{"compound": "tetragonal In8Pd4Y", "space_group": "I4/mmm", "method": "DFT (r2SCAN)", "ratio of absorption cross-section to particle volume for a small sphere suspended in water at wavelengths of 400 to 700 nm [μm²/μm³]": 15, "ratio of absorption cross-section to particle volume for a small sphere suspended in water at wavelengths of 700 to 1350 nm [μm²/μm³]": 4.4}